* Pd5Sr in P6/mmm, No. 191: PBEsol formation enthalpy -0.3 eV/atom